Computed values

Q: What does PET-OMat-S (machine-learned potential) give for GaPtSc (P-62m, hexagonal)?
A: The elastic constant C44 is 62.32 GPa and the Poisson's ratio (Hill average) is 0.315.

Q: What does PET-OMat-S (machine-learned potential) give for Ga2AuPd2 (P4/mbm, tetragonal)?
A: The elastic constant C44 is 46.77 GPa, the Poisson's ratio (Hill average) is 0.381, the longitudinal speed of sound in a polycrystal is 3.916 km/s, the transverse speed of sound in a polycrystal is 1.717 km/s and the elastic Debye temperature is 229.5 K.

Task: estimate the PET-OMAD-S (machine-learned potential) result for InAu12Si (R-3, rhombohedral).
Answer: elastic constant C44 23.78 GPa, highest zone-centre vibration of the computed cell 310.3 cm⁻¹, Poisson's ratio (Hill average) 0.445, longitudinal speed of sound in a polycrystal 3.011 km/s, transverse speed of sound in a polycrystal 0.947 km/s and elastic Debye temperature 124.4 K

Task: estimate the PET-OMat-S (machine-learned potential) result for Zn2Ni2NbTi (P-3m1, trigonal).
Answer: elastic constant C44 42.11 GPa, Poisson's ratio (Hill average) 0.321, longitudinal speed of sound in a polycrystal 5.424 km/s, transverse speed of sound in a polycrystal 2.787 km/s and elastic Debye temperature 387.5 K

Task: estimate the rev-vdW-DF2 result for ordered Hf0.25Zr0.75Se2 (R-3m, rhombohedral).
Answer: elastic constant C44 3.56 GPa, energy of mixing from ZrSe2 and HfSe2 in the R-3m structure 0.436 meV/atom and Poisson's ratio (Hill average) 0.289

Q: What does PBEsol give for ordered Cd0.2Hg0.8Se0.8Te0.2 (I-4m2, tetragonal)?
A: The elastic constant C44 is 20.21 GPa, the Poisson's ratio (Hill average) is 0.372, the longitudinal speed of sound in a polycrystal is 3.005 km/s, the transverse speed of sound in a polycrystal is 1.358 km/s and the elastic Debye temperature is 146.9 K.

Task: estimate the SevenNet-l3i5 (machine-learned potential) result for Ca3Mg4 (I4/mmm).
Answer: elastic constant C44 15.54 GPa and Poisson's ratio (Hill average) 0.343

Q: What does PET-OMat-S (machine-learned potential) give for AgRhBa2N (P4/mmm, tetragonal)?
A: The elastic constant C44 is 16.71 GPa, the Poisson's ratio (Hill average) is 0.290, the longitudinal speed of sound in a polycrystal is 3.717 km/s, the transverse speed of sound in a polycrystal is 2.020 km/s and the elastic Debye temperature is 226.2 K.

Q: What does MACE-MPA-0 (machine-learned potential) give for Rh4YMgSb2 (R-3m, rhombohedral)?
A: The elastic constant C44 is 25.67 GPa, the Poisson's ratio (Hill average) is 0.364, the longitudinal speed of sound in a polycrystal is 4.353 km/s, the transverse speed of sound in a polycrystal is 2.013 km/s and the elastic Debye temperature is 259.3 K.

Task: estimate the MACE-MPA-0 (machine-learned potential) result for Ga3PtMg (I4mm, tetragonal).
Answer: elastic constant C44 22.68 GPa, Poisson's ratio (Hill average) 0.374, longitudinal speed of sound in a polycrystal 3.571 km/s, transverse speed of sound in a polycrystal 1.603 km/s and elastic Debye temperature 204.7 K

Q: What does MACE-MPA-0 (machine-learned potential) give for Ga2Y4O (I4/mmm, tetragonal)?
A: The elastic constant C44 is 30.40 GPa, the Poisson's ratio (Hill average) is 0.275, the longitudinal speed of sound in a polycrystal is 4.799 km/s, the transverse speed of sound in a polycrystal is 2.672 km/s and the elastic Debye temperature is 310.8 K.

Q: What does PET-OMAD-S (machine-learned potential) give for ordered Sn0.125Ge0.25Si0.625 (P-42m, tetragonal)?
A: The elastic constant C44 is 52.80 GPa, the Poisson's ratio (Hill average) is 0.263, the Vickers hardness (empirical estimate) is 6.290 GPa, the longitudinal speed of sound in a polycrystal is 5.857 km/s, the transverse speed of sound in a polycrystal is 3.320 km/s and the elastic Debye temperature is 391.0 K.

Q: What does PET-OMAD-S (machine-learned potential) give for Ir2HfSc2 (P-3m1, trigonal)?
A: The elastic constant C44 is 63.94 GPa, the Poisson's ratio (Hill average) is 0.333, the longitudinal speed of sound in a polycrystal is 4.337 km/s, the transverse speed of sound in a polycrystal is 2.169 km/s and the elastic Debye temperature is 270.0 K.

Task: estimate the r2SCAN result for Ga4Co5Ge (P4/mmm, tetragonal) (remark: doubtful).
Answer: elastic constant C44 81.46 GPa, Poisson's ratio (Hill average) 0.331, longitudinal speed of sound in a polycrystal 5.475 km/s, transverse speed of sound in a polycrystal 2.751 km/s and elastic Debye temperature 404.9 K

Q: What does PET-MAD-S 1.6 (machine-learned potential) give for InBP2 (R3m, rhombohedral)?
A: The elastic constant C44 is 38.01 GPa, the Poisson's ratio (Hill average) is 0.285, the Vickers hardness (empirical estimate) is 6.755 GPa, the longitudinal speed of sound in a polycrystal is 5.881 km/s, the transverse speed of sound in a polycrystal is 3.224 km/s and the elastic Debye temperature is 407.6 K.

Task: estimate the MACE-MPA-0 (machine-learned potential) result for Cr3WHf2 (R-3m, rhombohedral).
Answer: elastic constant C44 78.43 GPa and Poisson's ratio (Hill average) 0.337

Task: estimate the PET-OMat-S (machine-learned potential) result for Sn3Rh2RuMg3 (P-62m, hexagonal).
Answer: elastic constant C44 48.42 GPa, Poisson's ratio (Hill average) 0.319, longitudinal speed of sound in a polycrystal 4.594 km/s, transverse speed of sound in a polycrystal 2.369 km/s and elastic Debye temperature 299.5 K

Task: estimate the EAM (force field) result for Ta2NiAl3 (P63/mmc) (remark: doubtful: it relaxed to a cell whose proportions differ from the given one's by over 8%).
Answer: elastic constant C44 29.24 GPa, Poisson's ratio (Hill average) 0.374, longitudinal speed of sound in a polycrystal 4.401 km/s, transverse speed of sound in a polycrystal 1.973 km/s and elastic Debye temperature 263.2 K

Task: estimate the PET-OMat-S (machine-learned potential) result for Zn4RuHf5 (P4/mmm, tetragonal).
Answer: elastic constant C44 68.69 GPa and Poisson's ratio (Hill average) 0.334

Q: What does PET-OMAD-S (machine-learned potential) give for Al3PdRh2 (P4/mmm, tetragonal)?
A: The elastic constant C44 is 101.3 GPa and the Poisson's ratio (Hill average) is 0.327.

Task: estimate the EAM (force field) result for Ti2Cu3Al (P63/mmc).
Answer: elastic constant C44 20.78 GPa, Poisson's ratio (Hill average) 0.362, longitudinal speed of sound in a polycrystal 4.973 km/s, transverse speed of sound in a polycrystal 2.315 km/s and elastic Debye temperature 319.1 K

Q: What does PET-OMAD-S (machine-learned potential) give for Al2Zn2Sr (I4/mmm, tetragonal)?
A: The elastic constant C44 is 48.94 GPa, the Poisson's ratio (Hill average) is 0.245, the longitudinal speed of sound in a polycrystal is 4.841 km/s, the transverse speed of sound in a polycrystal is 2.813 km/s and the elastic Debye temperature is 343.1 K.

Task: estimate the PET-MAD-S 1.6 (machine-learned potential) result for InAuCuBi (P3m1).
Answer: elastic constant C44 27.02 GPa, Poisson's ratio (Hill average) 0.373, longitudinal speed of sound in a polycrystal 3.128 km/s, transverse speed of sound in a polycrystal 1.410 km/s and elastic Debye temperature 169.5 K

Q: What does MACE-MPA-0 (machine-learned potential) give for NbHfAlO6 (P42nm, tetragonal)?
A: The elastic constant C44 is 105.0 GPa, the Poisson's ratio (Hill average) is 0.282, the longitudinal speed of sound in a polycrystal is 7.199 km/s, the transverse speed of sound in a polycrystal is 3.968 km/s and the elastic Debye temperature is 585.8 K.